formula, symmetry, system, method, remark, result
corundum (Al2O3), -, "C_O-C_O complex, charge +1, spin 1/2, about C1 symmetry, nucleus: Al with 5 O at 1.86 to 1.97 Å and 1 C at 2.04 Å, 2.78 Å from the atom with the most spin", PBEsol on HSE06 geometries, -, spin density integrated over the atom's Voronoi cell 0.048 electrons
"one Pt atom on free-standing pristine monolayer MoS2 in the 1H phase, under 6% biaxial tension", -, -, rev-vdW-DF2 on r2SCAN+rVV10 geometries, not checked against measurements; assumes that the spin changes freely, energy barrier for passing through the monolayer from the landing site 1.31 eV
gaseous GaCl2(iPr-amd), -, "name: dichloro(N,N'-diisopropylacetamidinato)gallium", ωB97X-D3(BJ), -, centre-to-ligand Ga–Cl distance 2.149 Å; centre-to-ligand Ga–N distance 1.966 Å; Cl-Ga-Cl bond angle 115 °; minimum bond angle θ(Cl–Ga–N) 115 °; θ_max(Cl–Ga–N) 117 °; N-Ga-N bond angle 68 °
antiparallel MgCl2/PtS2 heterobilayer (MgCl2 on top) sliding from AbC AcB to AbC BaC stacking, -, "stacking written from the bottom layer up, anion sites capitalized, lattice mismatch fully accommodated by strain", rev-vdW-DF2, not checked against measurements; this method probably binds layers somewhat too strongly, interlayer adhesion energy in AbC AcB stacking 14.48 meV/Å²; sliding barrier out of AbC AcB stacking 12.78 meV per unit cell; area-normalized sliding barrier from AbC AcB stacking 1.155 meV/Å²; sliding barrier out of AbC BaC stacking 11.08 meV per unit cell
diamond cubic Si, Fd-3m, "Al on Si's site next to S on Si's site, net spin 0 μB at charge +1 and 1 μB at charge 0", DD-r2SCAN, such values missed their lab check, "Franck–Condon shift dFC in charge state +1, from the geometry of charge state 0 0.29 eV; Huang–Rhys factor in charge state +1, starting from the geometry of charge state 0 10; ħΩ (charge +1, +1/0 configuration coordinate) 28 meV; Franck–Condon shift dFC in charge state 0, from the geometry of charge state +1 0.08 eV; Huang–Rhys factor in charge state 0, starting from the geometry of charge state +1 4.5; ħΩ (charge 0, +1/0 configuration coordinate) 18 meV"
AlI3 adspecies on the Al termination of Ni2Al3(10-11), -, -, RPBE//rev-vdW-DF2, "the same calculation in rev-vdW-DF2 missed its lab check; some starts fell apart, so it may be short-lived", "adsorption energy E_ads (negative = bound) -1.97 eV; reaction energy of formation from solid aluminum, gaseous HI and gaseous H2 -4.65 eV"
near-interface V_O–N defect in an a-Al2O3/ML MoS2 stack, -, at a depth of 1.5 Å in amorphous Al2O3 from interface 1, HISS, one site in one model; includes a wider rearrangement of the stack; a lower structure may be missing; the defect moves or rebonds away from this site; its depth differs with its charge; not checked against measurements, "N binding energy at fixed charge state q = +2 (free-atom reference, positive = bound) 1.01 eV; binding energy of N relative to the free atom (positive = bound), Fermi energy at the valence band edge of monolayer MoS2 1.01 eV"
an O vacancy holding one H in amorphous Sn-Zn oxide (Sn:Zn = 1:1), -, -, r2SCAN, a learned potential made the glass; not checked against measurements; only 4 of 12 sites gave a value, "standard deviation of the easiest single hop's barrier height over sites, for H hopping from metal to metal in charge state +1 0.39 eV"
amorphous indium gallium oxide with an atomic In:Ga ratio of 3:1, -, "O atom (of a hydroxyl; neighbours Ga at 1.88 Å (which has 5 O), In at 2.16 Å (6 O), In at 2.63 Å (6 O); H at 0.991 Å; 0.99 Å from the defect) at interstitial H (charge -1; as a hydroxyl; nearest metals Ga at 2.3 Å, Ga at 2.4 Å, In at 2.8 Å, In at 3.0 Å and In at 3.1 Å)", r2SCAN, "not checked against measurements; a learned potential made the glass; it may ionize in a larger cell; metals trap two of the electrons, and in HSE06 such forms are almost never as stable as charge +1; without the cell's charged background, about 0.2 eV higher per unit of positive charge; with the core hole its sign may differ", "O 1s BE shift (initial state only) vs. mean O BE of the defect-free film 0.23 eV; ΔEB(O 1s, initial state) with respect to the same site in the defect-free cell 0.38 eV"
4H-SiC, P63mc, "v_Si-N_C complex, on a hexagonal C lattice site and a quasi-cubic Si lattice site, total spin moment 2 μB in the -1 charge state and 1 μB in the -2 charge state", DD-r2SCAN, such values missed their lab check, "Franck–Condon shift dFC in charge state -1, from the geometry of charge state -2 0.35 eV; Huang–Rhys factor in charge state -1, starting from the geometry of charge state -2 4.7; ħΩ (charge -1, -1/-2 configuration coordinate) 64 meV; Franck–Condon shift dFC in charge state -2, from the geometry of charge state -1 0.35 eV; Huang–Rhys factor in charge state -2, starting from the geometry of charge state -1 4.5; ħΩ (charge -2, -1/-2 configuration coordinate) 68 meV"
beta-Ga2O3, C2/m, "S on O's site, charge 0, at a 3-fold site of O, Cs symmetry, atom: the defect's S, with 3 Ga as neighbours", RPBE at r2SCAN's lattice, -, Einstein frequency along the stiffest axis (all other atoms fixed) 442 1/cm
α-GaN, -, "Mn_Ga-Mg_Ga complex, charge +1, spin 1, about Cs symmetry, nucleus: N with 1 Mn at 1.76 Å, 2 Ga at 2.02 Å and 1 Mg at 2.14 Å, 1.76 Å from the atom with the most spin", PBEsol on HSE06 geometries, -, isotropic ¹⁴N hfcc -1.23 MHz; dipolar hyperfine coupling T of ¹⁴N (A∥ = A_iso + 2T) -1.57 MHz; spin density integrated over the atom's Voronoi cell 0.046 electrons
In2O3 (Ia-3) with B on 6.25% of the In sites (1.9×10²¹ cm⁻³), -, "periodic array of neutral dopants, site beside 6 O, at the undoped r2SCAN lattice, site symmetry 1, no spin-orbit coupling", LAK on r2SCAN geometries, not checked against measurements, calculated intrinsic band gap of the host material 1.915 eV
ferroelectric o-phase (Pca21) Hf0.5Zr0.5O2 (001) layer between two grounded O-terminated RuO2 (100) contacts, -, "8 cation planes thick, ordered alloy, rutile RuO2 strained to fit the film, abrupt single-domain model, polarization counted from cubic fluorite, with 1/2 O removed for each outermost cation at its top interface, polarized toward the top interface, polarity named as it started, at the interface that the polarization points toward", r2SCAN+rVV10, "not checked against measurements; the film didn't stay uniform, so its phase and any polarization are only the starting ones; the relaxation didn't fully converge; an electrode reconstructed; the film reconstructed here", areal density of Hf(film)–O(electrode) contacts 7.6 per nm²; shortest Hf(film)–O(electrode) distance 2.11 Å; mean contact distance d(Hf_film–O_electrode) 2.17 Å; areal density of Zr(film)–Ru(electrode) contacts 10.1 per nm²; shortest Zr(film)–Ru(electrode) distance 2.70 Å; mean contact distance d(Zr_film–Ru_electrode) 3.42 Å
interstitial H in amorphous In-Ga-Mg oxide (In:Ga:Mg = 1:1:1), -, -, HSE06, "a learned potential made the glass; not checked against measurements; some of its traps are shallow in r2SCAN, and may ionise in a larger cell", s.d. over sites of ΔE(hydride → OH next to two trapped electrons) for q = -1 0.40 eV
Pca2_1 HfO2:La with 6.25% La on the cation sublattice and 1.56% compensating plus 1.56% uncompensated V_O on the O sublattice, -, "0 GPa, one Hf30La2O62 quasirandom supercell, spatially uniform +P to −P switching, tetragonal pathway", r2SCAN, not checked against measurements; the tetragonal structure is distorted, "polarization reversal barrier 74.0 meV per formula unit; energy offset of the reversed-polarization state from the starting state, without dopant migration 53.6 meV per formula unit; half the switched polarization along c 42.1 μC/cm²"
2H-MoSe2, P63/mmc, Fe_Mo, DD-RSH-CAM, less sure for a partly filled d or f shell; a charge may not be stable; this method missed its lab check, (2−/4−) CTL above the VBM 1.17 eV; (2−/4−) CTL below the CBM 0.21 eV
gaseous InMeF2, -, name: difluoro(methyl)indium, binary-encounter-Bethe (BEB) theory on G0W0 levels//ωB97X-D3(BJ), not checked against measurements, total electron-impact ionization cross section at 12 eV 0.0124 Å²; total electron-impact ionization cross section at 15 eV 0.463 Å²; total electron-impact ionization cross section at 20 eV 2.23 Å²; total electron-impact ionization cross section at 30 eV 5.03 Å²; total electron-impact ionization cross section at 50 eV 8.01 Å²; total electron-impact ionization cross section at 70 eV 9.09 Å²
reaction ZrCpCl3* + H* → ZrCpCl2* + HCl* on Si-terminated ZrSi2(021) (axes c < a < b), -, -, optB88-vdW//rev-vdW-DF2, "the same calculation in rev-vdW-DF2 missed its lab check; the barrier may be too low, as DFT didn't follow the whole path", activation energy Ea (reference: reactants adsorbed separately) 1.92 eV
amorphous indium gallium oxide with an atomic In:Ga ratio of 1:5, -, "O atom (bonded to 3 Ga; 3.98 Å from the defect) at interstitial H (charge -1; as a hydroxyl; nearest metals Ga at 2.5 Å, Ga at 2.5 Å, Ga at 2.6 Å, Ga at 2.6 Å and Ga at 3.0 Å)", r2SCAN, "such values missed their lab check; a learned potential made the glass; metals trap two of the electrons, and in HSE06 such forms are almost never as stable as charge +1", ¹⁷O QCC (C_Q) 4.21 MHz; electric field gradient asymmetry parameter 0.57
the gas-phase protolysis SnClF + HF → SnF2 + HCl, -, -, transition-state theory with Eckart tunneling on PBE0-D3(BJ)//ωB97X-D3(BJ), "the same calculation in ωB97M-V missed its lab check on rates; overstated, as the saddle lies below the reactants", log10 k_HPL at 100 °C (k in cm³/molecule/s) -13.0; log10 k_HPL at 200 °C (k in cm³/molecule/s) -12.5; log10 k_HPL at 300 °C (k in cm³/molecule/s) -12.4; log10 k_HPL at 400 °C (k in cm³/molecule/s) -12.4
reaction Sc(MeCp)3* → Sc(cyclo[C(CH2)CHCHCHCH])(MeCp)2* + H* on Al/Sc-terminated Al3Sc(111) precovered with 15.3 Al per nm², -, surface cell area 2.03 nm², rev-vdW-DF2, this method missed its lab check on clean surfaces' barriers; the surface itself rearranges; it binds differently on the clean surface, "coverage-induced shift of the transition-state energy from its clean-surface value, both relative to the gas phase 0.05 eV"
V_C near the SiO2/4H-SiC(11-20) interface, -, "0.7 Å inside the 4H-SiC as measured from interface 1, site with 4 bonds to Si", HSE06, one site in one model; includes a wider rearrangement of the stack; this method missed its lab check, "optical charge-transition level from charge -1 to -2, relative to the 4H-SiC VBM 3.43 eV; relaxation energy after the vertical transition from charge -1 to -2 0.47 eV; optical charge-transition level from charge -2 to -1, relative to the 4H-SiC VBM 2.31 eV; relaxation energy after the vertical transition from charge -2 to -1 0.65 eV; mass-weighted distortion ΔQ (-1/-2) 2.2 amu^½ Å"
"HfCp(NMe2)3 adsorbed on Ge(100)-(2×1), with one OH and one H on each dimer, and every OH on the same side of the row", -, "non-dissociative adsorption, θ = 0.78 nm⁻²", r2SCAN+rVV10, "partly dissociated, with a bond stretched by over 18%; at best metastable, as a reacted form is lower in r2SCAN+rVV10", "shortest bond from adsorbate Hf to surface O 2.20 Å; shortest bond from adsorbate N to surface Ge 2.01 Å; largest Hf-N bond length change, adsorbed minus free molecule 0.385 Å; largest Hf-C bond length change, adsorbed minus free molecule -0.053 Å; largest C-N bond length change, adsorbed minus free molecule 0.030 Å"
amorphous InGaZnO4 with a surface OH density of 6.9 nm⁻², -, "reaction O-ZnCl* + H2O → O-Zn(OH)* + HCl (co-reactant's ligand exchange; following O-H* + ZnCl2 → O-ZnCl* + HCl; the grafted Zn is bonded to one O and one OH of the surface), 1.16 nm² supercell", RPBE//r2SCAN+rVV10, r2SCAN+rVV10 missed its lab check on barriers; a lower path may exist; no saddle was found; one patch of a glass that a learned potential made, activation energy Ea measured from the adsorbed state 1.92 eV
(-111) facet of monoclinic HfO2 hydroxylated to 2.3 terminal and 2.3 bridging OH sites per nm², -, "band of the symmetric Hf-O stretch of OH bonded to two Hf (mixed with the bend of OH bonded to two Hf; Hf-O stretch of OH bonded to two Hf; 2 modes per cell) at the reacting site after the step O-H* + HfBr4 → O-HfBr3* + HBr, cell area 1.3 nm²", rev-vdW-DF2, the product may have lower forms, bond length averaged over the stretching bonds 2.121 Å
rhombohedral perovskite LaAlO3, -, "Ni_Al, overall spin moment 0 μB when the defect charge is +1, 1 μB when it is 0", HISS, such values missed their lab check, emission FWHM at 0 K for electron capture in charge state +1 0.59 eV
AlN, P63mc, "Cr_Al at a c-type screw threading dislocation, Burgers vector b = [0001], ξ ∥ [0001], most stable core structure found, defect spacing of 10.0 Å along the dislocation line", r2SCAN, this method missed its lab check in Si, "Eb to the dislocation (Eb > 0 attractive), EF − E_VBM = 1.18 eV 1.44 eV; Eb to the dislocation (Eb > 0 attractive), EF − E_VBM = 3.33 eV 3.12 eV"
reaction HCl* → Cl* + H* on Ni-terminated δ-Ni2Si(100) (axes b < a < c) precovered with 5.7 Cl per nm², -, surface cell area 1.05 nm², harmonic transition-state theory on optB88-vdW//rev-vdW-DF2, the same calculation in rev-vdW-DF2 missed its lab check on clean surfaces' barriers; any barrier to entering the layer is left out, "log10(reaction probability per collision from the gas) at 300 °C, site blocking by the layer ignored 0.0"
amorphous indium gallium oxide with an atomic In:Ga ratio of 1:1, -, "In atom (bonded to 5 O; to 6 O without the defect; 2.58 Å from the defect) at an O vacancy (charge 0; the missing O was bonded to 3 In and 1 Ga; nearest metals In at 1.7 Å, Ga at 1.8 Å, In at 2.2 Å, In at 2.6 Å and Ga at 3.0 Å)", r2SCAN, not checked against measurements; a learned potential made the glass; with the core hole its sign may differ, "In 1s BE shift (initial state only) vs. mean In BE of the defect-free film -0.08 eV; ΔEB(In 1s, initial state) with respect to the same site in the defect-free cell 0.23 eV"
Ti, P63/mmc, "free-standing 2.9 nm thick (10-11) film, 26 atomic layers, both faces Ti-terminated and cut 0.37 Å above the next layer, 300 K, current along [1-210]", PBEsol on rescaled r2SCAN geometries, not checked against measurements; functionals differ widely on its moments, width-normalized ballistic conductance 21.9 G₀/nm; ballistic conductance per unit area 0.594 ×10¹⁵ S/m²; (G_bal/A)/(G_bal/A)_bulk 0.910; conductivity normalised by its bulk value at the same constant τ 0.663; relative contribution of the majority spin channel to the total ballistic conductance 50 %
interstitial H in amorphous In-Ge oxide (In:Ge = 5:1), -, mean over 4 sites with 1 Ge around the site, HSE06, a learned potential made the glass; not checked against measurements; in r2SCAN it would probably ionise first at some sites, minimum one-step diffusion barrier for H hopping between metal neighbors in the -1 charge state 0.68 eV